{"formula": "Ru4GeSi3", "sg": "R3", "xc": "LDA", "remark": "doubtful: it includes the strain energy of another functional's geometry", "enthalpy of formation [eV per atom]": -0.55}
{"formula": "HfO2", "sg": "P-3m1", "xc": "HSE06@PBE", "calculated minimum vertical band gap [eV]": 6.702, "measured": "HfO2 (phase not stated): smallest direct gap = 5.9 eV"}
{"formula": "monoclinic CoCsTe2O8", "sg": "#12", "xc": "PBE+U", "total magnetic moment per atom [μB/atom]": 0.00}
{"formula": "orthorhombic GaCuAsCl", "sg": "#24", "xc": "PBE", "remark": "without LO-TO splitting", "highest Γ-point phonon frequency [cm⁻¹]": 291}